When ordered Ta₀.₅Nb₀.₅As₀.₁₂₅P₀.₈₇₅ (Cm) is calculated with DFT-r2SCAN, the D(E) averaged from about 0.4 eV below to about 0.4 eV above EF is 0.185 states/eV per atom.

When the (11-20) surface of KClF6 (R-3) (7.5 Å film) is calculated with TASK, the VBM depth below vacuum is 8.43 eV.

We ran DFT (LDA) on Ag4CuAuV2Te8 (I-4m2) and found that its formation energy from the elements is -0.12 eV atom⁻¹.

We ran GAM on the (110) surface plane of MgGa₂ (I4/mmm) (10.7 Å film) and found that its D(E) averaged from about 0.2 eV below to about 0.2 eV above EF is 0.405 states/eV per atom.

We ran DFT-r2SCAN on Mg₆CuGa₂ (P6̄2m) and found that its cell parameter a is 7.736 Å and its lattice constant c is 3.286 Å.

When a film with its surfaces parallel to the (100) planes of Ir₂CoNi (about 7 Å thick, with Pt for the outermost Co) is calculated with DFT-HSE06, the total magnetic moment per atom is 0.66 μB/atom.

We ran MACE-MPA-0 (machine-learned potential) on the (101̄0) surface plane of Zr₂VFe₃ (P6₃/mmc) (4.3 Å film) and found that its specific surface energy is 2.19 J m⁻².

When the (100) surface of AuCu8 (I4/mmm) (11.6 Å film) is calculated with DFT-PBEsol, the D(E) averaged from about 0.2 eV below to about 0.2 eV above EF is 0.287 states/eV per atom.

When neutral Cᵢ in Sc₃Pd₁₂Sb (P4/mmm) (32-atom cell) is calculated with SG4, the D(E) averaged from about 0.4 eV below to about 0.4 eV above EF is 0.400 states/eV per atom.

When ZrSc₁₇As₆P₉S₃ (P1) is calculated with DFT-PBEsol, the D(E) averaged from about 0.4 eV below to about 0.4 eV above EF is 0.242 states/eV per atom.

We ran optB88-vdW on PdNb₂S₆ (C2/m) and found that its D(E) averaged from about 0.4 eV below to about 0.4 eV above EF is 0.169 states/eV per atom.

We ran DFT (LDA) on a sheet of VSnPtSe6 (Cm) (1 layer) and found that its total magnetic moment per atom is 0.11 μB/atom.